Simulation summary

HSE06 gives a neutral vacancy on the O sublattice in GeK₂O₆Te [R3] (oxygen chemical potential at its upper limit) an energy of formation of 2.47 eV.

r2SCAN predicts that a (041) slab of BTaW [Cmcm] has a surface energy γ of 3.70 J/m2.